First-principles data

Compound & Symmetry & Functional & Ionization potential [eV] \\
\hline
(10$\bar{1}$0)-oriented SnCuY$_3$Se$_7$ surface & P6$_3$, hexagonal & DFT (r2SCAN) & 5.7 \\